Computed values

formula; theory; remark; result
a-Si32.2Zn1.7O66.1; r2SCAN+rVV10; a learned potential made the glass; "density (d) 2.314 g cm⁻³; elastic modulus 62.8 GPa; mean coordination of the cations 3.96; bond length (mean) 1.629 Å; formation energy -2.91 eV/atom"
amorphous Ge32Sn13Te55; r2SCAN+rVV10; a learned potential made the glass; "density (d) 5.697 g cm⁻³; elastic modulus 27.3 GPa; mean number of nearest neighbours 2.97; bond length (mean) 2.802 Å; formation energy -0.00172 eV/atom"
amorphous Si0.82Al0.18O0.916N0.663; r2SCAN+rVV10; a learned potential made the glass; "density (d) 2.706 g cm⁻³; elastic modulus 144 GPa; mean coordination of the cations 4.00; bond length (mean) 1.707 Å; formation energy -2.11 eV/atom"
amorphous Ge44Sb20S36; r2SCAN+rVV10; a learned potential made the glass; "density (d) 4.426 g cm⁻³; elastic modulus 39.8 GPa; mean number of nearest neighbours 3.11; bond length (mean) 2.481 Å; formation energy -0.0631 eV/atom"
Zr3Ni metallic glass; DFT-r2SCAN; a learned potential made the glass; "density (d) 6.945 g cm⁻³; mean number of nearest neighbours 12.4; bond length (mean) 3.050 Å; formation energy -0.110 eV/atom"
a-Hf17.9Y9Al6.1Si2.9O64.2; r2SCAN+rVV10; a learned potential made the glass; "density (d) 6.956 g cm⁻³; elastic modulus 134 GPa; mean coordination of the cations 5.89; bond length (mean) 2.097 Å; formation energy -3.63 eV/atom"
amorphous Ta50Zr26La24 oxide; r2SCAN+rVV10; a learned potential made the glass; "density (d) 7.057 g cm⁻³; elastic modulus 105 GPa; mean coordination of the cations 6.41; bond length (mean) 2.173 Å; formation energy -3.39 eV/atom"
amorphous Ga90Sn5Zn5 oxide; r2SCAN+rVV10; a learned potential made the glass; "density (d) 5.361 g cm⁻³; elastic modulus 119 GPa; mean coordination of the cations 4.62; bond length (mean) 1.907 Å; formation energy -1.97 eV/atom"